HISS predicts that a (11-20) slab of ZnVSrF6 (No. 149) (8.1-Å-thick slab) has a calculated E_gap of 3.7 eV. r2SCAN predicts that a (100) slab of Ag4Mg2Sr (No. 139) (3.6-Å-thick slab) has a calculated E_gap of 0.0 eV. HSE06 gives Rh3Y2Si (No. 194) a DOS within ~0.4 eV of E_F of 0.393 states/eV per atom. HSE06 predicts that a neutral indium vacancy defect (Vac_{In}) in Al2InY5 (No. 69) (supercell size: 32 atoms, reference: pure elements) (remark: doubtful: it includes the strain energy of another functional's geometry) has a defect formation enthalpy ΔH_f of 2.9 eV.